Calculated properties

potassium calcium arsenide KCaAs (P4/nmm) | r2SCAN meta-GGA | shear modulus: 12 GPa | Young's modulus: 30 GPa
Pb2BiTe3I (R3m) | r2SCAN+rVV10 | density: 7.34 g/cm³ | cohesive energy: 2.94 eV/atom
NaCu₅Cd₂Ga₄ intermetallic (P4/mbm), (001) surface | r2SCAN meta-GGA | surface energy: 0.7 J/m²
tantalum copper carbide Ta₃Cu₂C₂ (R-3m) | r2SCAN meta-GGA | volume: 13 Å³ per atom
aluminum selenide AlSe (R3m) | r2SCAN+rVV10 | bulk modulus: 31 GPa
Sc2Ti2O7 (C2/m), (111) surface | r2SCAN meta-GGA | ionization potential: 6.9 eV
Cs6PtGa4S10 (Immm) | r2SCAN meta-GGA | density: 3.85 g/cm³ | cohesive energy: 3.60 eV/atom
wurtzite BeTe (P63mc) | r2SCAN's bands and phonons, by Fröhlich's formula | Fröhlich coupling α of the more strongly coupled carrier, with r2SCAN's phonons: 0.2
CdAl (P63/mmc) | r2SCAN meta-GGA | formation energy: 0.1 eV per atom
B3ON2F (Pnma) | HSE06 hybrid DFT | calculated least direct gap: 6.35 eV
Ge₂SiN₄ (Imma) | r2SCAN meta-GGA | volume: 9 Å³ per atom
barium thorium telluride Ba₂ThTe₄ (I-42d) | r2SCAN+rVV10 | volume: 35 Å³ per atom